{"formula": "Ag2CuInS4", "sg": "I-4", "case": "neutral Li interstitial (Li_i), 32-atom supercell, elemental reference states", "xc": "HSE06", "remark": "doubtful: it includes the strain energy of another functional's geometry", "E_form [eV]": -2.55}